Within DFT (PBEsol), tetragonal ZrAl (P4/mmm) is found to have a product of resistivity and electron mean free path in the ab plane of 8.168 10⁻¹⁶ Ω m² and a ρ × λ parallel to the c axis of 12.92 10⁻¹⁶ Ω m².
fluorite-type CoSi2 (Fm-3m) (-2% uniaxial strain along [111]) was studied in r2SCAN meta-GGA, where its product of resistivity and electron mean free path in the ab plane equals 9.378 10⁻¹⁶ Ω m², its ρ × λ parallel to the c axis equals 9.220 10⁻¹⁶ Ω m², its E$_{strained}$ − E$_{unstrained}$ equals 4.517 meV/atom and its σ (uniaxial, tension positive) equals -5.787 GPa.
hexagonal PtPd (P$\bar{6}$m2) was studied in DFT (PBEsol), where its product of resistivity and electron mean free path in the ab plane equals 3.933 10⁻¹⁶ Ω m², its ρ × λ parallel to the c axis equals 8.375 10⁻¹⁶ Ω m² and its total energy with respect to the CuPt structure type equals 52.07 meV/atom.
Within r2SCAN meta-GGA, rhombohedral AgSn$_{2}$Sb (R3m) is found to have a product of resistivity and electron mean free path in the ab plane of 16.06 10⁻¹⁶ Ω m² and a ρ × λ parallel to the c axis of 7.094 10⁻¹⁶ Ω m².
Within r2SCAN meta-GGA, WO2 (Fm-3m) (-0.5% biaxial strain in the (001) plane) is found to have a product of resistivity and electron mean free path in the ab plane of 5.662 10⁻¹⁶ Ω m², a ρ × λ parallel to the c axis of 5.715 10⁻¹⁶ Ω m², an E$_{strained}$ − E$_{unstrained}$ of -0.164 meV/atom and an average in-plane stress (σ$_{xx}$ + σ$_{yy}$)/2 (tensile > 0) of 0.429 GPa.
Within r2SCAN meta-GGA, tetragonal NbAuAl$_{2}$ (P4/mmm) is found to have a product of resistivity and electron mean free path in the ab plane of 17.10 10⁻¹⁶ Ω m² and a ρ × λ parallel to the c axis of 12.87 10⁻¹⁶ Ω m².
ScZr3 (P4/mmm) (on the lattice of YZr3) was studied in DFT (PBEsol), where its product of resistivity and electron mean free path in the ab plane equals 11.19 10⁻¹⁶ Ω m² and its ρ × λ parallel to the c axis equals 12.86 10⁻¹⁶ Ω m².
WAl (P4/nmm) was studied in DFT (PBEsol), where its product of resistivity and electron mean free path in the ab plane equals 10.87 10⁻¹⁶ Ω m² and its ρ × λ parallel to the c axis equals 26.92 10⁻¹⁶ Ω m².